Calculated properties

DFT-r2SCAN predicts that the (100) surface of Y2MoO6 (space group C2/c) (ending in O over O and Y, from the bulk band edges) has an electron affinity of 3.83 eV.
DFT-HSE06 gives the (100) surface of Sr4Hf3O10 (space group I4/mmm) (ending in Sr4Hf3O10 over Sr4Hf3O10, from the bulk band edges) an electron affinity of 0.03 eV.
DFT-r2SCAN predicts that the (10-11) surface of Sr5(PO4)3F (space group P63/m) (ending in half a plane of O over Sr, half a plane of O and O, from the bulk band edges) has an electron affinity of -0.14 eV.
DFT-r2SCAN predicts that the (110) surface of Cu3PSe2S2 (space group Pmn21) (ending in Cu over Se, from the bulk band edges) has an electron affinity of 3.97 eV.
DFT-r2SCAN gives Zn₂CaAs₂(0001) surface (space group P3̄m1, no. 164) (top layer Zn, then As, from the bulk band edges) an electron affinity of 3.62 eV.
DFT-r2SCAN predicts that orthorhombic CuSrO₂(1 1 1) surface (top layer O, then Cu, from the bulk band edges) has an electron affinity of 2.93 eV.
DFT-r2SCAN gives CuYSe₂(1 0 0) surface (space group C2/m, no. 12) (top layer Cu, then Se, from the bulk band edges) an electron affinity of 3.83 eV.
DFT-HSE06 gives the (010) surface of LiCaGaN2 (space group P21/c) (ending in LiN over CaGaN, from the bulk band edges) an electron affinity of 0.24 eV.
DFT-r2SCAN predicts that a (0 1 0)-oriented surface of open-framework Si (Si24) (space group Cmcm, no. 63) (top layer Si, then Si and Si, from the bulk band edges) has an electron affinity of 4.25 eV. In the lab, Si (cubic, Fd-3m) shows an electron affinity of 4.05 eV.
r2SCAN+U predicts that MgV₄O₁₀·4H₂O(1 0 0) surface (space group P1̄, no. 2) (top layer O, then H, from the bulk band edges) has an electron affinity of 4.84 eV.
DFT-r2SCAN predicts that CsNS₂O₄F₂(1 0 1̄) surface (space group P2₁/c, no. 14) (top layer O, then N, from the bulk band edges) has an electron affinity of 1.44 eV.
DFT-HSE06 predicts that orthorhombic AgF₂(0 0 1) surface (top layer F, then Ag, from the bulk band edges) has an electron affinity of 6.04 eV.
DFT-HSE06 predicts that C₆H₄AgN₅(0 2 1) surface (space group P1̄, no. 2) (top layer H, then AgCNH₂, from the bulk band edges) has an electron affinity of 2.51 eV.
DFT-HSE06 gives the (0001) surface of Te4O9 (space group R-3) (ending in 3 O over 3 Te, 3 O and 3 O, from the bulk band edges) an electron affinity of 3.82 eV.
r2SCAN+U gives the (11-20) surface of VSiF6 (space group R-3) (ending in F over F and F, from the bulk band edges) an electron affinity of 2.07 eV.
DFT-r2SCAN gives Sr₇HfB₆O₁₈(101̄1) surface (space group R3̄, no. 148) (top layer Sr, then O, from the bulk band edges) an electron affinity of -0.10 eV.
DFT-HSE06 predicts that Al₄SbAs₃(1 1 0) surface (space group P4̄3m, no. 215) (top layer Al₂SbAs, then Al₂As₂, from the bulk band edges) has an electron affinity of 4.26 eV.
r2SCAN+rVV10 predicts that InCuSiTe₄(0 0 1) surface (space group I4̄, no. 82) (top layer 2 Te, then CuIn, from the bulk band edges) has an electron affinity of 3.90 eV.
DFT-HSE06 gives AlCs₃O₃(1 0 0) surface (space group P2₁/c, no. 14) (top layer Cs, then O, from the bulk band edges) an electron affinity of -0.54 eV.
DFT-r2SCAN predicts that AgF(101̄0) surface (space group P6₃/mmc, no. 194) (top layer Ag, then 2 F, from the bulk band edges) has an electron affinity of 5.58 eV.
DFT-HSE06 gives the (110) surface of Sc2VO4(AsO4) (space group I-4m2) (ending in 2 O over ScAs, from the bulk band edges) an electron affinity of 4.50 eV.
DFT-r2SCAN gives a (0 0 1)-oriented surface of cupromolybdite (Mo₂Cu₃O₉) (top layer O, then O and Mo, from the bulk band edges) an electron affinity of 6.92 eV.
DFT-HSE06 gives spinel Sc₂MgS₄(1 1 0) surface (top layer a half layer of S, then a half layer of Sc, a half layer of S and MgScS₂, from the bulk band edges) an electron affinity of 4.24 eV.
r2SCAN+rVV10 predicts that the (102) surface of CsI4 (space group P21/c) (ending in I over CsI, from the bulk band edges) has an electron affinity of 4.01 eV.